First-principles data

Formula & Symmetry & Functional & Result \\
\hline
monoclinic BaSr$_2$I$_6$ & C2/m, monoclinic & r²SCAN+rVV10 & electron effective mass along b 0.46 m0; electron mass 3° off the c-axis 0.59 m0; effective mass of electrons at an angle of 3° to the normal of the (100) plane 2.1 m0 \\
tetragonal Ba$_4$NpN$_5$ & I4, tetragonal & r2SCAN meta-GGA & m$_n$* parallel to the (001) plane 4.1 m0; electron m* (∥ c) 8.4 m0 \\
Na5Hf2F13 & C2/m & r2SCAN meta-GGA & electron effective mass along b 0.67 m0; electron mass 11° off the c-axis 0.68 m0; effective mass of electrons at an angle of 11° to the normal of the (100) plane 0.74 m0 \\
monoclinic BaCu$_2$(AsO$_4$)$_2$ & P2$_1$/c, monoclinic & r2SCAN meta-GGA & effective mass of electrons at an angle of 18° to the crystallographic a axis 10 m0; electron effective mass along b 11 m0; electron effective mass along a direction 18° from the reciprocal axis c* 14 m0 \\
Sr3Fe2O5 & Immm & r²SCAN+U & m$_e$*[100] 0.24 m0; electron effective mass along b 0.75 m0 \\
K4CeAc3O8 & R-3m & r²SCAN+U & m$_n$* parallel to the (001) plane 0.45 m0; electron m* (∥ c) 0.47 m0 \\
triclinic CeGaSn$_2$Cl$_8$ & P$\bar{1}$, triclinic & r²SCAN+U & m$_e$* (10° from [1$\bar{1}$0]) 32 m0 \\
orthorhombic BaAl$_2$Se$_2$S$_2$ & Cccm, orthorhombic & r²SCAN+rVV10 & m$_e$*[100] 0.48 m0; electron effective mass along b 0.53 m0; electron m* (∥ c) 1.4 m0 \\
monoclinic C$_{10}$H$_{16}$Cl$_2$N$_4$ & C2/c, monoclinic & r²SCAN+rVV10 & m$_e$*[100] 4.6 m0; electron effective mass along b 6.9 m0; effective electron mass along c* 12 m0 \\
trigonal SrPa$_2$Se$_6$ & P$\bar{3}$1m, trigonal & r²SCAN+rVV10 & m$_n$* parallel to the (001) plane 9.0 m0; electron m* (∥ c) 18 m0 \\
Tl2ZrCl5F & I4mm & r²SCAN+rVV10 & m$_n$* parallel to the (001) plane 1.3 m0; electron m* (∥ c) 7.2 m0 \\
rhombohedral Ra$_2$ScWO$_6$ & R$\bar{3}$m, rhombohedral & r²SCAN+U & m$_n$* parallel to the (001) plane 1.0 m0; electron m* (∥ c) 0.85 m0 \\